According to PBEsol, Al3B2P3N2 (R3m) has an average DOS within approximately ±0.2 eV of the Fermi level of 0.176 states/eV per atom. According to PBEsol, TiAl3-type Pd3In (I4/mmm) has an average DOS within approximately ±0.2 eV of the Fermi level of 0.433 states/eV per atom and an average Fermi velocity of 6.090 10⁵ m/s. At the LDA level, Pd2AuAl (P4/mmm) shows an average DOS within approximately ±0.2 eV of the Fermi level of 0.322 states/eV per atom and an average Fermi velocity of 8.142 10⁵ m/s. At the r2SCAN level, L11-ordered AuCu shows an average DOS within approximately ±0.2 eV of the Fermi level of 0.293 states/eV per atom, an average Fermi velocity of 11.63 10⁵ m/s, a modulus of rigidity (Hill average) of 31.06 GPa, a Young's modulus (Voigt–Reuss–Hill average) of 87.25 GPa, a ν_H of 0.405 and a speed of sound (longitudinal, polycrystalline) of 3.655 km/s. Experimentally, AuCu (fcc, Fm-3m) has a Young's modulus of 102.97 GPa (polycrystal). At the PBEsol level, trigonal YScAu2Ge2 (P3m1) (-0.8% biaxial strain in the (0001) plane) (remark: doubtful: the average over energy may be far from the value at the Fermi level itself, and can even change the other way) shows an average DOS within approximately ±0.2 eV of the Fermi level of 0.323 states/eV per atom. At the TM level, tetragonal TiNbCoSi2 (I-4m2) (at 5 GPa) shows an average DOS within approximately ±0.2 eV of the Fermi level of 0.720 states/eV per atom, a spin polarization near the Fermi level of 5.99 % and a largest local magnetic moment (spin contribution) of 1.211 μ_B. At the LDA (VWN) level, hexagonal YAuGe (P63mc) shows an average DOS within approximately ±0.2 eV of the Fermi level of 0.254 states/eV per atom. According to PBEsol, rhombohedral InAsO2 (R-3m) has an average DOS within approximately ±0.2 eV of the Fermi level of 0.151 states/eV per atom, an average Fermi velocity of 10.70 10⁵ m/s, a modulus of rigidity (Hill average) of 50.09 GPa, a Young's modulus (Voigt–Reuss–Hill average) of 133.2 GPa, a single-crystal elastic constant C11 of 180.5 GPa and a single-crystal elastic constant C12 of 87.74 GPa. At the r2SCAN level, tetragonal Sr2TiNbO6 (I4/m) (+3% uniaxial strain along [110], other dimensions held) shows an average DOS within approximately ±0.2 eV of the Fermi level of 0.228 states/eV per atom, a strain energy of 10.67 meV/atom and a uniaxial tensile stress (negative in compression) of 8.679 GPa. At the r2SCAN level, tetragonal CuGeP2 (I-42d) (+1% biaxial strain in the (001) plane) shows an average DOS within approximately ±0.2 eV of the Fermi level of 0.495 states/eV per atom, a strain energy of 1.106 meV/atom and a ⟨σ_∥⟩ (tension positive) of 1.030 GPa. At the HSE12s level, monoclinic ruthenium monosilicide (RuSi) (P21/c) shows an average DOS within approximately ±0.2 eV of the Fermi level of 0.210 states/eV per atom. According to mBEEF, trigonal LaYGa2In2 (P-3m1) has an average DOS within approximately ±0.2 eV of the Fermi level of 0.474 states/eV per atom. According to WC, orthorhombic NbMo4Si (Amm2) has an average DOS within approximately ±0.2 eV of the Fermi level of 0.830 states/eV per atom. At the PBEsol level, Ti4Ag (I4/mmm) shows an average DOS within approximately ±0.2 eV of the Fermi level of 1.265 states/eV per atom, a modulus of rigidity (Hill average) of 45.34 GPa, a Young's modulus (Voigt–Reuss–Hill average) of 120.6 GPa, a single-crystal elastic constant C11 of 190.1 GPa, a single-crystal elastic constant C12 of 55.62 GPa and a single-crystal elastic constant C13 of 104.6 GPa. According to AM05, C54 TiSi2 (Fddd) (+2.4% uniaxial strain along [100]) has an average DOS within approximately ±0.2 eV of the Fermi level of 0.360 states/eV per atom, a strain energy of 7.587 meV/atom and a uniaxial tensile stress (negative in compression) of 7.285 GPa. According to LDA, tetragonal MoRh2Cu (I4/mmm) has an average DOS within approximately ±0.2 eV of the Fermi level of 0.566 states/eV per atom and an average Fermi velocity of 4.917 10⁵ m/s. At the BLYP level, tetragonal Ta4Pd (I4/mmm) shows an average DOS within approximately ±0.2 eV of the Fermi level of 1.048 states/eV per atom. At the PBEsol level, orthorhombic HfZr2Pt3Ga3 (Amm2) shows an average DOS within approximately ±0.2 eV of the Fermi level of 0.241 states/eV per atom, a modulus of rigidity (Hill average) of 75.67 GPa, a Young's modulus (Voigt–Reuss–Hill average) of 198.3 GPa, a ν_H of 0.310, a speed of sound (longitudinal, polycrystalline) of 4.706 km/s and a polycrystalline shear wave velocity of 2.469 km/s. At the PBEsol level, rhombohedral LaScSe2 (R3m) shows an average DOS within approximately ±0.2 eV of the Fermi level of 0.424 states/eV per atom, an average Fermi velocity of 3.314 10⁵ m/s, a modulus of rigidity (Hill average) of 43.87 GPa, a Young's modulus (Voigt–Reuss–Hill average) of 111.3 GPa, a single-crystal elastic constant C11 of 119.9 GPa and a single-crystal elastic constant C12 of 44.86 GPa. According to HSE06, CaAuAl (P-62m) has an average DOS within approximately ±0.2 eV of the Fermi level of 0.457 states/eV per atom. According to HSE06, monoclinic Ir2CoNi (C2/m) (+0.75% uniaxial strain along [100]) has an average DOS within approximately ±0.2 eV of the Fermi level of 0.410 states/eV per atom, a spin polarization near the Fermi level of -23.57 %, a largest local magnetic moment (spin contribution) of 2.394 μ_B, a strain energy of 1.014 meV/atom and a uniaxial tensile stress (negative in compression) of 3.184 GPa. According to HSE06, tetragonal Zr2CuHg (P4/mmm) has an average DOS within approximately ±0.2 eV of the Fermi level of 0.812 states/eV per atom, an average Fermi velocity of 4.682 10⁵ m/s, a modulus of rigidity (Hill average) of 31.82 GPa, a Young's modulus (Voigt–Reuss–Hill average) of 87.05 GPa, a single-crystal elastic constant C11 of 128.1 GPa and a single-crystal elastic constant C12 of 95.59 GPa. At the PBEsol level, orthorhombic TaMoAsP (Imm2) (on the lattice of TaNbAsP) shows an average DOS within approximately ±0.2 eV of the Fermi level of 0.404 states/eV per atom, an average Fermi velocity of 4.575 10⁵ m/s and a direction-averaged ρλ of 16.34 10⁻¹⁶ Ω m². At the HSE06 level, hexagonal Ti3Ni2Zn3 (P-62m) shows an average DOS within approximately ±0.2 eV of the Fermi level of 0.571 states/eV per atom.